gas-phase dissociative electron attachment e⁻ + AlH2(iBu) → AlH(iBu)⁻ + H by CCSD(T)//ωB97X-D3(BJ) (remark: not checked against measurements) => thermochemical threshold E_th(0 K) 2.49 eV
bare Ru(0001), reaction HfCp(NMe2)3 → Hf(C5H5)(NMe2)2* + NMe2* (HfCp(NMe2)3 = (cyclopentadienyl)tris(dimethylamido)hafnium) at a full inhibitor layer of ethanol (bound by EtOH → C2H5O* + ½ H2; 5.7 per nm²), less one molecule per cell,, 1.57 nm² cell by r2SCAN+rVV10 (remark: an unconfirmed saddle; the inhibitors move aside, over an unknown barrier) => Bader charge on the reacting Ru atom in the transition state 0.03 e, Bader charge on the reacting Hf atom in the transition state 2.45 e, Bader charge on the reacting N atom in the transition state -1.14 e
amorphous In-Ga-Zn-O (In:Ga:Zn = 2:1:2), 19 non-hydroxyl O atoms (those within 4 Å of the defect) at an O vacancy holding two H (charge +2; as one H on metal and a hydroxyl; the missing O was bonded to 2 In and 2 Zn; nearest metals In at 2.2 Å, In at 2.6 Å, Zn at 2.7 Å, Zn at 3.0 Å and In at 3.8 Å) by DFT-r2SCAN (remark: not checked against measurements; a learned potential made the glass; the structure isn't a minimum in HSE06; without the cell's charged background, about 0.2 eV higher per unit of positive charge) => average defect-induced change in the initial-state O 1s binding energy of the same atoms 0.09 eV
amorphous-phase In2O3, O atom (of a hydroxyl; neighbours In at 2.09 Å (which has 5 O), In at 2.40 Å (4 O), In at 2.49 Å (6 O); H at 0.982 Å; 0.98 Å from the defect) at interstitial H (charge -1; as a hydroxyl; nearest metals In at 2.7 Å, In at 2.8 Å, In at 2.9 Å, In at 3.0 Å and In at 3.1 Å) by HSE06 on r2SCAN geometries (remark: such values missed their lab check; a learned potential made the glass; it may ionize in a larger cell; metals trap two of the electrons, and in HSE06 such forms are almost never as stable as charge +1; the sign means little, as η is near 1) => ¹⁷O quadrupole coupling C_Q (eQV_zz/h) -4.82 MHz, electric field gradient asymmetry parameter 0.92
a single Ru adatom at an A step (with a square microfacet) of Co(0001) by r2SCAN+rVV10 (remark: this method missed its lab check on metal adatoms) => adatom binding energy at the foot of the step, relative to the free atom (negative if bound) -5.724 eV
a-InZnO (In:Zn = 1:1), O atom (bonded to 3 In and 1 Zn at 2.05 to 2.28 Å), defect-free, quenched sample 4 by r2SCAN with semicore states (remark: such values missed their lab check; a learned potential made the glass) => ¹⁷O quadrupole coupling C_Q (eQV_zz/h) -1.36 MHz
atomic Ni adsorbed on Al/Ni-terminated NiAl(110) precovered with 12.8 Al per nm², 0.94 nm² cell by rev-vdW-DF2 => net adsorbate charge (Bader partitioning of the electron density) -1.39 e, adsorption-induced work function shift Δφ -0.07 eV, largest harmonic frequency of the adsorbed species 166 cm-1
a-Al2O3 with an OH site density of 7.2 sites/nm², reaction EtOH → OEt* + H* (by O-H scission; EtOH = ethanol), 1.11 nm² cell by r2SCAN+rVV10 (remark: one patch of a glass that a learned potential made; the slab has a lower form) => Bader charge on the reacting Al atom in the transition state 2.60 e, Bader charge on the reacting H atom in the transition state 0.64 e
cation–anion codoped Pca2₁ ZrO2 (Ta on 12.5% of cation sites, N on 6.25% of anion sites), stress-free, one quasi-random Zr28Ta4O60N4 cell, lowest unconstrained path found for polarization reversal in 32 formula units by HSE06 on r2SCAN+rVV10 geometries (remark: not checked against measurements) => energy barrier to polarisation reversal, ΔE_b 40.4 meV per formula unit
the reaction Cu(hfac)2* → Cu(hfac)* + hfac* on Al-terminated θ-CuAl2(001), hfac: hexafluoroacetylacetonate by RPBE//rev-vdW-DF2 (remark: it probably has a faster way to split) => activation energy from the adsorbed reactant 0.29 eV, E_TS relative to the gas-phase reactant -2.99 eV
H/Si(100)-(2×1) at one H per dimer atom, reaction Si(nPr)(OMe)3 → Si(nPr)(OMe)2* + OMe* (opening one of the surface's Si-Si bonds; Si(nPr)(OMe)3 = trimethoxy(propyl)silane), 1.18 nm² cell, gas at 10 Pa by transition-state theory on optB88-vdW//r2SCAN+rVV10 (remark: r2SCAN+rVV10 missed its lab check on sticking probabilities; the product can fall back, so it assumes a further step that takes 1 s; with estimated vibrations) => log10(r_net / s⁻¹) per site at 150 °C, competing reactions neglected -16.7, log10(r_net / s⁻¹) per site at 250 °C, competing reactions neglected -15.8, log10(r_net / s⁻¹) per site at 350 °C, competing reactions neglected -16.0, log10(r_net / s⁻¹) per site at 450 °C, competing reactions neglected -16.2
the gas-phase dissociation n-C6H14 → CH3CH2CHCH2CH2CH3 + H, parent molecule: hexane by PBE0-D3(BJ)//ωB97X-D3(BJ) (remark: not checked against measurements) => bond dissociation energy (BDE) at 0 K 4.00 eV
Os on W's site in free-standing monolayer 2H-WS2 by DFT-HSE06 (remark: a hybrid suits the metal reservoir poorly; a lower bound, as the guest's own compounds aren't counted; not checked against measurements) => formation energy E_f of the neutral defect in the W-rich limit, relative to hcp Os 3.27 eV, formation energy E_f of the neutral defect in the S-rich limit, relative to hcp Os 0.53 eV
surface reaction SiCl2SiCl3(a) → SiCl3(a) + SiCl2(a) on (Sc,Si)-terminated ScSi(010) in the c < a < b axis convention by harmonic transition-state theory on RPBE//rev-vdW-DF2 (remark: the program warned about an electronic state; only an estimate, as no saddle converged; further bonds break past the saddle) => log10(k_rev/s⁻¹) at 300 °C, per site at unit coverages 2.1
gaseous Sr(MeCp)2 by PBE0-D3(BJ) => dipole moment 1.90 D, highest occupied molecular orbital (HOMO) energy -5.81 eV, computed energy difference between the LUMO and the HOMO 4.86 eV, E_ZPE 579.4 kJ/mol, standard molar entropy at 298 K 494 J/(mol K), harmonic IR peak position of the most intense band 760 cm-1
pristine Cu(111), reaction [C4H10O3P]* + MoO2Cl2 → Cl* + [C4H10O3P]MoO2Cl* at a full inhibitor layer of butylphosphonic acid (bound by BuPO3H2 → PC4H10O3* + ½ H2; 5.4 per nm²), 1.48 nm² cell, gas at 10 Pa by transition-state theory on optB88-vdW//r2SCAN+rVV10 (remark: not checked against measurements; a chelated product may be lower; a higher saddle may lie on the way; from a constrained structure, not a true saddle; the product can fall back, so it assumes a further step that takes 1 s; the top may be a constrained point on the way into the layer; with estimated vibrations) => log10(r_net / s⁻¹) per site at 250 °C, competing reactions neglected -12.5, log10(r_net / s⁻¹) per site at 400 °C, competing reactions neglected -11.4, log10(r_net / s⁻¹) per site at 550 °C, competing reactions neglected -11.6
aqueous conversion of [B(OH)4]⁻ (tetrahedral, singlet) to [BO(OH)2]⁻ (trigonal planar, singlet), balanced by liquid water by PBE0-D3(BJ)/SMD//B3LYP-D4 with no outer waters (remark: not checked against measurements) => standard Gibbs free energy change at 25 °C 8.3 kJ/mol
a free-standing (-201) film of 6 cation layers cut from β (C2/m) Ga2O3, indexed on a 12.2 × 3.0 × 5.8 Å cell, at +2% biaxial strain, bare by r2SCAN+rVV10 (remark: not checked against measurements) => mean cation–anion bond length in cation layer 1 (numbered from the surface, average of the two faces) 1.932 angstrom, mean cation–anion bond length in cation layer 2 (numbered from the surface, average of the two faces) 1.938 angstrom, mean cation–anion bond length in cation layer 3 (numbered from the surface, average of the two faces) 1.944 angstrom
one bismuth atom on an unsupported hexagonal BN monolayer with a 21.8° tilt boundary of five- and seven-membered rings, with B-B bonds by r2SCAN+rVV10 (remark: this method missed its lab check) => E_bind at the most favourable binding site, free-atom reference, positive when bound 0.28 eV, energy at the top of the pass-through barrier, relative to the atom far from the sheet 7.41 eV, adsorption energy at the most stable site relative to bulk Bi, negative if more stable than the bulk 2.27 eV, transition-state energy for passing through the sheet, relative to bulk Bi 9.96 eV, relative energy of the deepest site (zero: adatom on pristine sheet) -0.10 eV, ΔE_TS for passing through the sheet (ref. adatom on pristine sheet) 7.59 eV
Ge wet-etch step modeled by Ge-Ge cleavage of the GeF3-GeH3 cluster with HF in water, 3 further explicit waters, etchant at 1 mol/L, an alternative to the lowest path found, associative path by LC-ωPBE-D3(BJ)/SMD//B3LYP-D4 (remark: this method missed its lab check; ωB97M-V's barriers for Ge and SiGe are far above those from measured etch rates) => free energy of activation ΔG_act (25 °C, max. rise from reactants or any prior minimum) 193.2 kJ/mol
rearranged form of fluorinated monoclinic ZrO2(-111), with F, after adsorbing 6.0 HF per nm², removal of one surface atom as ZrF4(g), 1.33 nm² cell by RPBE//r2SCAN+rVV10 (remark: not checked against measurements; a rebuilt layer, which a real surface needn't reach; an upper bound) => energy required for removal at the least strongly held site found, any ligands being taken from the surface 0.66 eV
quartz (silica) in #154, F-Mg pair (FO–MgSi), charge 0, spin 1/2, about C1 symmetry, nucleus: O with 1 Si at 1.56 Å and 1 Mg at 1.82 Å, 3.16 Å from the atom with the most spin by DFT-HSE06 (remark: HSE06, which gave the structure, may spread the hole too far) => isotropic hyperfine interaction with the oxygen-17 nucleus -1.70 MHz, ¹⁷O axial hyperfine parameter b with A∥ = a + 2b -5.61 MHz, quadrupolar coupling constant χ of oxygen-17 -2.49 MHz, asymmetry parameter η 0.56, local spin population from Voronoi analysis 0.033 electrons, p contribution to the site's PAW-sphere spin magnetisation 0.029 electrons
Si2CN4 (silicon carbodiimide nitride) in #41, Mg in an interstitial position (Mg_i) by DD-RSH-CAM => nearest-neighbor Mg-N distance (charge state +2) 2.13 angstrom, nearest-neighbor Mg-N distance (charge state +1) 2.03 angstrom
complex of one oxygen vacancy and 2 hydrogen atoms near the a-HfO2/a-InGa3Zn2O8 interface, 0.1 Å into the amorphous HfO2 from interface 2 by HISS (remark: one site in one model; a metastable level in HSE06; the passivant doesn't stay bonded at the defect; includes a wider rearrangement of the stack; the same calculation in HSE06 missed its lab check) => Fermi level above the amorphous InGa3Zn2O8 VBM at which charge states +3 and +2 have equal formation energy 2.12 eV
P42/nmc-phase ZrO2 with 3.12% O-site vacancies left uncompensated, clamped to the polar phase's (111) plane at +2% biaxial strain, in its own lowest orientation, Zr32O62 cell by DFT-r2SCAN (remark: not checked against measurements; the tetragonal cell is distorted, and is tetragonal only on average) => short lattice constant of the pseudocubic cell 5.118 angstrom, second-longest pseudocubic lattice parameter 5.124 angstrom, maximum pseudocubic lattice parameter 5.266 angstrom
the Rh vacancy on fcc Rh(100), in a larger cell of 175 sites, ideal cut by DFT-r2SCAN (remark: not checked against measurements; may include the magnetism of the slab's underside; uses lower magnetic states in which it wasn't relaxed) => formation energy relative to the bulk 0.68 eV
TiSi2 (titanium disilicide) in #70, antisite Ti on the Si sublattice (TiSi), with a the shortest axis and c the longest by r2SCAN + dilute-defect thermodynamics (remark: not checked against measurements) => effective defect formation energy in the stoichiometric compound at low temperature 2.36 eV
reaction SiCH3* + H* → CH4* + Si* on Si-terminated tetragonal MoSi2(112) precovered with 14.5 O per nm², 1.24 nm² cell by harmonic transition-state theory on RPBE//rev-vdW-DF2 (remark: the surface itself rearranges; the layer rearranges into a higher form than its reference, and a lower one may exist; the layer has a lower arrangement that the search missed; may include a further rebuilding of the surface; a lower minimum lies just before the saddle) => log10 of the forward rate constant in site⁻¹ s⁻¹ at 200 °C and unit coverages -4.1, log10 of the forward rate constant in site⁻¹ s⁻¹ at 300 °C and unit coverages -1.0, log10 of the forward rate constant in site⁻¹ s⁻¹ at 400 °C and unit coverages 1.2
amorphous Ta2O5 with 4.7 OH per nm², reaction O-H* + Mo(NtBu)2(NMe2)2 → O-Mo(NtBu)2(NMe2)* + HNMe2 (Mo(NtBu)2(NMe2)2 = bis(tert-butylimido)bis(dimethylamido)molybdenum), 1.27 nm² cell, gas at 10 Pa by transition-state theory on ωB97M-V//r2SCAN+rVV10 (remark: not checked against measurements; a lower, reacted state exists; an upper limit; one patch of a glass that a learned potential made; the slab has a lower form) => E_a for desorption of the gaseous product (Arrhenius, 250 °C) 0.85 eV, log10 of the rate coefficient for desorption of the gaseous product in s⁻¹ at 250 °C 10.2
wurtzite AlN containing 16.7 at.% boron relative to total cations, (0001) film at -1% biaxial strain, one quasi-random Al40B8N48 cell, single domain by r2SCAN+rVV10 (remark: not checked against measurements) => piezoelectric coefficient e31 -0.51 C/m2, piezoelectric coefficient e15 -0.26 C/m2, e31,f -0.73 C/m2
the reaction Al(C2H5)2* + ScBr3* → Al(C2H5)2Br* + ScBr2* on Al/Sc-terminated Al3Sc(111) by harmonic transition-state theory on r2SCAN+rVV10//rev-vdW-DF2 (remark: the same calculation in rev-vdW-DF2 missed its lab check on barriers) => log10 of the forward rate constant in site⁻¹ s⁻¹ at 200 °C and unit coverages -1.6, log10 of the forward rate constant in site⁻¹ s⁻¹ at 300 °C and unit coverages 0.9, log10 of the forward rate constant in site⁻¹ s⁻¹ at 400 °C and unit coverages 2.6, log10(k_rev/s⁻¹) at 300 °C, per site at unit coverages 8.2
amorphous In-Ga-Zn-O (In:Ga:Zn = 4:1:1), In atom (bonded to 5 O; 3.91 Å from the defect) at an O vacancy holding two H (charge +2; as one H on metal and a hydroxyl; the missing O was bonded to 3 In and 1 Zn; nearest metals Zn at 1.9 Å, In at 2.1 Å, In at 2.2 Å, In at 2.4 Å and In at 3.6 Å) by DFT-r2SCAN (remark: such values missed their lab check, which had only other elements; a learned potential made the glass) => ¹¹⁵In C_Q -151 MHz, electric field gradient asymmetry parameter 0.75